Simulation summary

VW (space group Pm-3m), Va(W) (q = 0) defect, calculated in a cell of 32 atoms by PBEsol => DOS within ~0.4 eV of EF 0.900 states/eV per atom
Ta2GaC MAX phase by optB88-vdW => DOS within ~0.4 eV of EF 0.360 states/eV per atom
ZnInAsSe (11-20) (space group R3m), film thickness 8.3 Å by HISS => calculated VBM–CBM gap 2.33 eV
Ba2AuP (space group R3m), S substituting for P, 1 in 7 by r2SCAN+D3(BJ)-ATM (remark: doubtful) => total magnetization of the cell 0.242 μ_B, maximum local spin moment 0.010 μ_B
Sr2Pd3AuGa4 (space group P-4m2), Au(i) (q = 0) defect, calculated in a cell of 30 atoms by PBEsol => DOS within ~0.4 eV of EF 0.466 states/eV per atom
Ba2ZnBiSb (space group Cmc21) by PBEsol => atomic volume 36.0 Å3/atom
Hf2IrAl8 (space group P4/mmm), Al(Hf) (q = 0) defect, relative to the pure elements, supercell of 33 atoms by r2SCAN => energy of formation 2.11 eV
ordered Sn0.0625Si0.9375 (space group P3m1), Va(Si) (q = 0) defect (site 2 of 15), calculated in a cell of 64 atoms by HISS => DOS within ~0.4 eV of EF 0.059 states/eV per atom